DFT results

OH-terminated amorphous SiO2 (4.1 OH/nm²), reaction O-H* + O-Mn(EtCp)* → (O)2Mn* + EtCpH (later ligand exchange; following O-H* + Mn(EtCp)2 → O-Mn(EtCp)* + EtCpH; the grafted Mn is bonded to one O and one OH of the surface), 1.45 nm² cell by transition-state theory on rev-vdW-DF2//r²SCAN+rVV10 (remark: r2SCAN+rVV10 missed its lab check on barriers; one patch of a glass that a learned potential made; the products lie above the transition state; the reference surface isn't in its lowest form) -> log₁₀ of the first-order rate constant for crossing the barrier from the start of the path, in s⁻¹, at 100 °C 9.4, log₁₀ of the first-order rate constant for crossing the barrier from the start of the path, in s⁻¹, at 200 °C 10.0, log₁₀ of the first-order rate constant for crossing the barrier from the start of the path, in s⁻¹, at 300 °C 10.4, log₁₀ of the first-order rate constant for crossing the barrier from the start of the path, in s⁻¹, at 400 °C 10.6